First-principles data

optB86b-vdW predicts that a sheet of Mo3S4SeTe (space group Cm) (2 layers) (remark: doubtful) has a conduction band minimum below the vacuum level of 4.0 eV. LDA predicts that W2ReO9 (space group P-3m1) has a formation enthalpy of -2.3 eV/atom.